Calculated properties

Ru<sub>2</sub>RhTa (I-4m2) by r²SCAN -> basal-plane ρ<sub>e</sub>-ph at 300 K 19.61 μΩ cm, ρ<sub>c</sub> (phonon-limited, 300 K) 20.74 μΩ cm, electronic mean free path at T = 300 K 4.319 nm
Cu<sub>2</sub>La<sub>2</sub>I (P-6m2), on the lattice of La2Ni2I by GGA-PBEsol -> basal-plane ρ<sub>e</sub>-ph at 300 K 59.48 μΩ cm, ρ<sub>c</sub> (phonon-limited, 300 K) 146.0 μΩ cm, electron-phonon coupling constant λ 0.527, electronic mean free path at T = 300 K 2.860 nm
Pd<sub>3</sub>Sc<sub>2</sub>Y (P4/mmm) by r²SCAN -> basal-plane ρ<sub>e</sub>-ph at 300 K 12.31 μΩ cm, ρ<sub>c</sub> (phonon-limited, 300 K) 15.60 μΩ cm, electron-phonon coupling constant λ 0.360, electronic mean free path at T = 300 K 7.102 nm
HfTiSi (P4/nmm) by r²SCAN -> basal-plane ρ<sub>e</sub>-ph at 300 K 27.48 μΩ cm, ρ<sub>c</sub> (phonon-limited, 300 K) 65.20 μΩ cm, electron-phonon coupling constant λ 0.443, electronic mean free path at T = 300 K 3.724 nm
AlNi<sub>2</sub>W (P6<sub>3</sub>/mmc) by r²SCAN -> basal-plane ρ<sub>e</sub>-ph at 300 K 120.8 μΩ cm, ρ<sub>c</sub> (phonon-limited, 300 K) 74.39 μΩ cm, electron-phonon coupling constant λ 0.515, electronic mean free path at T = 300 K 1.881 nm
ZrTaN<sub>2</sub> (P-62m) by r²SCAN -> basal-plane ρ<sub>e</sub>-ph at 300 K 25.73 μΩ cm, ρ<sub>c</sub> (phonon-limited, 300 K) 52.50 μΩ cm, electron-phonon coupling constant λ 0.529, electronic mean free path at T = 300 K 3.868 nm
Zn<sub>2</sub>MgMo (P4/mmm), on the lattice of MoAgZn2 by GGA-PBEsol -> basal-plane ρ<sub>e</sub>-ph at 300 K 17.11 μΩ cm, ρ<sub>c</sub> (phonon-limited, 300 K) 26.34 μΩ cm, electron-phonon coupling constant λ 0.614, electronic mean free path at T = 300 K 5.603 nm
AuMo<sub>2</sub>C (R-3m), on the lattice of Nb2AuC by GGA-PBEsol -> basal-plane ρ<sub>e</sub>-ph at 300 K 44.72 μΩ cm, ρ<sub>c</sub> (phonon-limited, 300 K) 39.74 μΩ cm, electron-phonon coupling constant λ 0.796, electronic mean free path at T = 300 K 2.601 nm
Mg2TaPt3 (P4/mmm) by r²SCAN -> basal-plane ρ<sub>e</sub>-ph at 300 K 10.52 μΩ cm, ρ<sub>c</sub> (phonon-limited, 300 K) 9.582 μΩ cm, electron-phonon coupling constant λ 0.373, electronic mean free path at T = 300 K 16.18 nm
W2IrCo (P4/mmm) by r²SCAN -> basal-plane ρ<sub>e</sub>-ph at 300 K 9.522 μΩ cm, ρ<sub>c</sub> (phonon-limited, 300 K) 13.95 μΩ cm, electron-phonon coupling constant λ 0.332, electronic mean free path at T = 300 K 9.151 nm
Zn<sub>2</sub>CuZr<sub>3</sub> (P4mm) by r²SCAN -> basal-plane ρ<sub>e</sub>-ph at 300 K 58.01 μΩ cm, ρ<sub>c</sub> (phonon-limited, 300 K) 60.70 μΩ cm, electron-phonon coupling constant λ 0.518, electronic mean free path at T = 300 K 4.906 nm
Ta (tantalum) (Im-3m), -1.5% biaxial strain in the (111) plane, other dimensions held by GGA-PBEsol -> basal-plane ρ<sub>e</sub>-ph at 300 K 11.33 μΩ cm, ρ<sub>c</sub> (phonon-limited, 300 K) 11.32 μΩ cm, electron-phonon coupling constant λ 0.918, electronic mean free path at T = 300 K 3.926 nm; vs measured: unstrained Ta (Im-3m): resistivity = 12.4 μΩ cm (bulk), electron–phonon coupling constant = 0.65 (empirical value); unstrained Ta (bcc, Im-3m): resistivity = 12.4 μΩ cm (293 K)
ScTiAl6 (P4/mmm) by GGA-PBEsol -> basal-plane ρ<sub>e</sub>-ph at 300 K 10.98 μΩ cm, ρ<sub>c</sub> (phonon-limited, 300 K) 10.56 μΩ cm, electron-phonon coupling constant λ 0.256, electronic mean free path at T = 300 K 14.28 nm
Zr<sub>2</sub>Si (dizirconium silicide) (P-62m) by r²SCAN -> basal-plane ρ<sub>e</sub>-ph at 300 K 91.28 μΩ cm, ρ<sub>c</sub> (phonon-limited, 300 K) 20.30 μΩ cm, electron-phonon coupling constant λ 0.270, electronic mean free path at T = 300 K 6.537 nm; vs measured: Zr2Si (tetragonal, I4/mcm): resistivity = 49.4 μΩ cm
Rh<sub>2</sub>Pt (I4/mmm) by r²SCAN -> basal-plane ρ<sub>e</sub>-ph at 300 K 7.029 μΩ cm, ρ<sub>c</sub> (phonon-limited, 300 K) 7.939 μΩ cm, electron-phonon coupling constant λ 0.457, electronic mean free path at T = 300 K 5.627 nm
V3Mo3Sn2 (R32), on the lattice of V3Mo3Ge2 by r²SCAN -> basal-plane ρ<sub>e</sub>-ph at 300 K 37.29 μΩ cm, ρ<sub>c</sub> (phonon-limited, 300 K) 34.91 μΩ cm, electron-phonon coupling constant λ 0.318, electronic mean free path at T = 300 K 5.484 nm